Compound  Symmetry  System  Functional  Remark  Surface energy γ [J m⁻²]
tetragonal Hg$_{4}$Pt$_{3}$Pd  P4/mmm, no. 123  (211) surface  DFT (PBEsol)  -  1.1
hexagonal Ir$_{3}$Ni  P6$_{3}$/mmc, no. 194  (11-20) surface  DFT (r2SCAN)  -  2.6
Ta2InC  R-3m  (0001) surface  DFT (r2SCAN)  -  0.6
tetragonal Co$_{4}$Mn$_{3}$Si  I4/mmm, no. 139  (116) surface  DFT (r2SCAN)  -  2.5
orthorhombic Ta$_{4}$Ba$_{4}$Cs$_{5}$O$_{16}$  Cmmm, no. 65  (010) surface  r2SCAN+rVV10  -  0.1
tetragonal GaCoBaGe$_{2}$  I4mm, no. 107  (103) surface  DFT (r2SCAN)  -  0.8
cubic Ba$_{3}$RaO$_{4}$  Pm-3m, no. 221  (110) surface  DFT (r2SCAN)  -  0.6
cubic SnZr$_{3}$  Pm-3m, no. 221  (211) surface  DFT (r2SCAN)  -  1.7
hexagonal GaTi$_{3}$CsSb$_{4}$  P6/mmm, no. 191  (0001) surface, another cut of the same face  r2SCAN+rVV10  -  0.4
orthorhombic NiHfB  Pnma, no. 62  (112) surface, non-spin-polarized  DFT (r2SCAN)  -  2.5
monoclinic dicopper tin trisulfide  -  (13-1) surface  DFT (r2SCAN)  -  0.4
monoclinic copper(II) niobate (CuNb$_{2}$O$_{6}$)  P2$_{1}$/c, no. 14  (110) surface  r2SCAN+U+rVV10  perhaps lowered by a distortion  1.0
trigonal Al$_{7}$CuZr$_{4}$  P-3m1, no. 164  (0001) surface  DFT (r2SCAN)  -  1.6
rhombohedral In$_{3}$Ta$_{6}$C$_{4}$  R-3m, no. 166  (0001) surface  DFT (r2SCAN)  -  0.7
monoclinic ordered TiRu$_{2}$Sn$_{0.4}$Si$_{0.6}$  C2/m, no. 12  (30-2) surface  r2SCAN+rVV10  -  2.8
MnTaN2  Cmcm  (011) surface  r2SCAN+rVV10  -  2.4
rhombohedral WTiC$_{2}$  R3m, no. 160  (10-11) surface  DFT (r2SCAN)  -  3.5
trigonal ordered PdTe$_{1.5}$Se$_{0.5}$  P-3m1, no. 164  (0001) surface  DFT (r2SCAN)  -  0.2
orthorhombic InZnY$_{3}$CaSe$_{8}$  Pmc2$_{1}$, no. 26  (111) surface  r2SCAN+rVV10  -  0.6
tetragonal BiPt$_{2}$Ba$_{4}$  I-42d, no. 122  (100) surface  r2SCAN+rVV10  perhaps lowered by a distortion  0.6
hexagonal Co$_{2}$Hf  P6$_{3}$/mmc, no. 194  (10-12) surface  DFT (r2SCAN)  -  2.4
monoclinic Sc$_{2}$YGe$_{6}$SbTe$_{12}$  C2/m, no. 12  (11-1) surface  r2SCAN+rVV10  -  0.4
orthorhombic ZrAgRbTeSe$_{2}$  Cmcm, no. 63  (131) surface  r2SCAN+rVV10  -  0.4
TlNbO3  R3m  (11-20) surface  DFT (r2SCAN)  -  0.6